First-principles data

PbTa₂ (I4/mmm); PET-MAD-S 1.6 (machine-learned potential); lowest optical phonon at the zone centre (negative if imaginary) 102.3 cm⁻¹
Be₂LiNaSb₂ (C2/m); HSE; computed band gap 1.36 eV
Fr2MoCuI6 (Fm-3m); WC (remark: not the ground state); largest spin moment on one atom 2.317 μB
Al₆CoPt₄Rh (I4/mmm); PET-OMat-S (machine-learned potential); volume 14.2 Å³/atom
P₂SiTi (Pm); HSE; formation energy -0.65 eV/atom
Sc4AuCu3 (P4/mmm); r²SCAN; density of states within about 0.2 eV of the Fermi level 0.641 states/eV per atom
RuSiV (I4mm); GGA-PBEsol; computed band gap 0.00 eV
TaW₅ (Cmmm), pressurized to 6 GPa; HSE; lowest optical phonon at the zone centre (negative if imaginary) 159.9 cm⁻¹
GePdSe₄ (P2/m); HSE06+D3(BJ); volume 21.0 Å³/atom
Hf₄SSe₃Ta₄ (I4mm); vdW-DF3-opt2; formation energy -0.85 eV/atom
AlGeRe₆ (Pm3̄); LDA; computed band gap 0.00 eV
As₃Cs₂Mg₄Na₂P (I4mm); r²SCAN; mean electronic relative permittivity 6.066; long-wavelength refractive index (mean over directions) 2.463